According to HSE06, In substituting for Tl in LiTlSe2 [I-42d] (1 in 8) has a calculated widest gap near the Fermi level of 1.716 eV and a calculated gap between filled and empty levels of 1.716 eV.